a-InGaZnO₄, O atom (bonded to 1 In and 3 Zn; to 1 Ga and 2 Zn without the defect; 2.50 Å from the defect) at interstitial H (charge -1; as H on metal; nearest metals Ga at 1.6 Å, Zn at 1.8 Å, Zn at 2.9 Å, Ga at 3.1 Å and Zn at 3.5 Å) by DFT-r2SCAN (remark: such values missed their lab check; a learned potential made the glass; usually not the lowest form at this charge; includes a lasting rearrangement of the glass; the sign means little, as η is near 1) → ¹⁷O QCC (C_Q) -2.84 MHz, asymmetry ηQ of the quadrupole coupling tensor 0.94
a-In₂O₃, O atom (bonded to 3 In; 3.08 Å from the defect) at an O vacancy (charge +2; the missing O was bonded to 4 In; nearest metals In at 2.2 Å, In at 2.4 Å, In at 2.4 Å, In at 2.7 Å and In at 4.0 Å) by DFT-r2SCAN (remark: such values missed their lab check; a learned potential made the glass) → ¹⁷O QCC (C_Q) 4.66 MHz, asymmetry ηQ of the quadrupole coupling tensor 0.27
a-InGaZnO (In:Ga:Zn = 1:3:6), O atom (bonded to 2 In and 2 Zn at 2.00 to 2.27 Å), undefected host, quenched structure no. 2 by DFT-r2SCAN (remark: such values missed their lab check; a learned potential made the glass; the sign means little, as η is near 1) → ¹⁷O QCC (C_Q) -1.92 MHz, asymmetry ηQ of the quadrupole coupling tensor 0.99
amorphous In-Ga-O with In:Ga = 3:1, O atom (bonded to 2 In and 2 Ga at 1.86 to 2.20 Å), undefected host, quenched structure no. 3 by LAK on r²SCAN geometries (remark: such values missed their lab check; a learned potential made the glass) → ¹⁷O QCC (C_Q) 1.85 MHz
a-InGaZnO (In:Ga:Zn = 4:1:1), O atom (neighbours In at 2.03 Å (which has 4 O), In at 2.14 Å (4 O), In at 2.17 Å (6 O); 2.0 Å from the defect) at an O vacancy (charge +2; the missing O was bonded to 4 In; nearest metals In at 2.2 Å, In at 2.2 Å, In at 2.7 Å, In at 3.4 Å and In at 3.7 Å) by DFT-r2SCAN (remark: such values missed their lab check; a learned potential made the glass; includes a lasting rearrangement of the glass) → ¹⁷O QCC (C_Q) 6.35 MHz, asymmetry ηQ of the quadrupole coupling tensor 0.11
amorphous In-Zn oxide (In:Zn = 1:3), O atom (bonded to 2 In and 2 Zn; 2.51 Å from the defect) at interstitial H (charge -1; as a hydroxyl; nearest metals Zn at 2.0 Å, Zn at 2.2 Å, Zn at 2.6 Å, In at 2.6 Å and Zn at 2.7 Å) by LAK on r²SCAN geometries (remark: such values missed their lab check; a learned potential made the glass; it may ionize in a larger cell; metals trap two of the electrons, and in HSE06 such forms are almost never as stable as charge +1) → ¹⁷O QCC (C_Q) 1.71 MHz
amorphous In-Ga-Zn oxide (In:Ga:Zn = 2:2:1), O atom (bonded to 2 In and 2 Ga; 3.05 Å from the defect) at interstitial H (charge -1; as a hydroxyl; nearest metals Zn at 2.3 Å, Ga at 2.4 Å, Ga at 2.4 Å, In at 2.8 Å and In at 2.9 Å) by HSE06 on r²SCAN geometries (remark: such values missed their lab check; a learned potential made the glass; it may ionize in a larger cell; metals trap two of the electrons, and in HSE06 such forms are almost never as stable as charge +1) → ¹⁷O QCC (C_Q) 3.06 MHz
amorphous In-Ga-Zn oxide (In:Ga:Zn = 3:2:1), O atom (bonded to 3 In and 1 Ga; 2.58 Å from the defect) (the lower in coupling of 2 such) at an O vacancy holding one H (charge +1; as H on metal; the missing O was bonded to 2 In and 2 Ga; nearest metals Ga at 2.1 Å, In at 2.2 Å, In at 2.2 Å, Ga at 2.4 Å and In at 3.5 Å) by DFT-r2SCAN (remark: such values missed their lab check; a learned potential made the glass) → ¹⁷O QCC (C_Q) -3.09 MHz, asymmetry ηQ of the quadrupole coupling tensor 0.21
a-InGaZnO (In:Ga:Zn = 10:1:1), O atom (bonded to 2 In and 1 Ga; 3.04 Å from the defect) at interstitial H (charge +1; as a hydroxyl; nearest metals In at 2.5 Å, In at 2.6 Å, In at 2.8 Å, In at 2.9 Å and In at 2.9 Å) by HSE06 on r²SCAN geometries (remark: such values missed their lab check; a learned potential made the glass; the structure isn't a minimum in HSE06; includes a lasting rearrangement of the glass) → ¹⁷O QCC (C_Q) 3.88 MHz
amorphous In-Zn-O with In:Zn = 1:5, O atom (bonded to 1 In and 3 Zn; 3.90 Å from the defect) at an O vacancy (charge +2; the missing O was bonded to 3 In; nearest metals In at 2.1 Å, In at 2.3 Å, In at 2.9 Å, Zn at 2.9 Å and Zn at 3.1 Å) by LAK on r²SCAN geometries (remark: such values missed their lab check; a learned potential made the glass; includes a lasting rearrangement of the glass) → ¹⁷O QCC (C_Q) 2.58 MHz
amorphous Ga2O3, O atom (bonded to 3 Ga at 1.83 to 1.93 Å) (the higher in coupling of 2 such), defect-free, quenched sample 2 by LAK on r²SCAN geometries (remark: such values missed their lab check; a learned potential made the glass) → ¹⁷O QCC (C_Q) 6.07 MHz
amorphous In-Ga-Zn oxide (In:Ga:Zn = 5:1:6), O atom (bonded to 2 In, 1 Ga and 1 Zn at 1.89 to 2.33 Å), defect-free, quenched sample 3 by r²SCAN with semicore states (remark: such values missed their lab check; a learned potential made the glass) → ¹⁷O QCC (C_Q) 2.57 MHz
amorphous In-Ga-O with In:Ga = 2:1, O atom (bonded to 4 In; 3.31 Å from the defect) at an O vacancy (charge +2; the missing O was bonded to 2 In and 1 Ga; nearest metals Ga at 1.8 Å, In at 2.5 Å, In at 2.6 Å, In at 2.9 Å and In at 3.4 Å) by DFT-r2SCAN (remark: such values missed their lab check; a learned potential made the glass; includes a lasting rearrangement of the glass) → ¹⁷O QCC (C_Q) 1.85 MHz, asymmetry ηQ of the quadrupole coupling tensor 0.83
a-InGaZnO (In:Ga:Zn = 1:3:2), O atom (bonded to 1 In and 3 Zn; 3.70 Å from the defect) at interstitial H (charge +1; as a hydroxyl; nearest metals Zn at 2.5 Å, In at 2.7 Å, Zn at 2.8 Å, Ga at 3.0 Å and Zn at 3.0 Å) by DFT-r2SCAN (remark: such values missed their lab check; a learned potential made the glass) → ¹⁷O QCC (C_Q) 2.38 MHz, asymmetry ηQ of the quadrupole coupling tensor 0.21
amorphous In-Zn-O with In:Zn = 1:2, O atom (bonded to 1 In and 3 Zn at 1.91 to 2.09 Å), undefected host, quenched structure no. 1 by LAK on r²SCAN geometries (remark: such values missed their lab check; a learned potential made the glass) → ¹⁷O QCC (C_Q) 1.84 MHz
amorphous In-Ga-Zn oxide (In:Ga:Zn = 2:3:1), O atom (bonded to 2 In and 1 Ga; 2.57 Å from the defect) at an O vacancy holding two H (charge 0; as two H on metals; the missing O was bonded to 1 In and 2 Ga; nearest metals Ga at 1.8 Å, In at 2.1 Å, Ga at 2.5 Å, Zn at 3.3 Å and Ga at 3.4 Å) by HSE06 on r²SCAN geometries (remark: such values missed their lab check; a learned potential made the glass) → ¹⁷O QCC (C_Q) 5.31 MHz
a-InGaZnO (In:Ga:Zn = 2:1:2), O atom (bonded to 2 In and 1 Zn; 3.45 Å from the defect) at an O vacancy (charge 0; the missing O was bonded to 2 In and 2 Zn; nearest metals Zn at 1.8 Å, In at 1.9 Å, Zn at 2.2 Å, In at 2.5 Å and In at 2.9 Å) by HSE06 on r²SCAN geometries (remark: such values missed their lab check; a learned potential made the glass; it may ionize in a larger cell) → ¹⁷O QCC (C_Q) 4.09 MHz
amorphous In-Ga-O with In:Ga = 1:2, O atom (bonded to 2 In and 2 Ga; to 2 In and 1 Ga without the defect; 2.93 Å from the defect) at an O vacancy holding one H (charge -1; as H on metal; the missing O was bonded to 2 In and 2 Ga; nearest metals Ga at 1.9 Å, Ga at 2.4 Å, In at 2.5 Å, In at 2.6 Å and In at 2.7 Å) by DFT-r2SCAN (remark: such values missed their lab check; a learned potential made the glass; metals trap two of the electrons, and in HSE06 such forms are almost never as stable as charge +1) → ¹⁷O QCC (C_Q) 3.13 MHz, asymmetry ηQ of the quadrupole coupling tensor 0.30
a-InGaZnO (In:Ga:Zn = 4:2:3), O atom (bonded to 2 In and 2 Zn at 1.95 to 2.18 Å), undefected host, quenched structure no. 3 by DFT-r2SCAN (remark: such values missed their lab check; a learned potential made the glass; the sign means little, as η is near 1) → ¹⁷O QCC (C_Q) -2.54 MHz, asymmetry ηQ of the quadrupole coupling tensor 0.98
a-InGaZnO (In:Ga:Zn = 1:1:2), O atom (bonded to 1 In, 1 Ga and 2 Zn; to 1 In, 1 Ga and 1 Zn without the defect; 2.76 Å from the defect) at interstitial H (charge -1; as H on metal; nearest metals Zn at 1.7 Å, In at 2.0 Å, Zn at 2.5 Å, Ga at 3.1 Å and Zn at 3.1 Å) by HSE06 on r²SCAN geometries (remark: such values missed their lab check; a learned potential made the glass; usually not the lowest form at this charge) → ¹⁷O QCC (C_Q) -2.41 MHz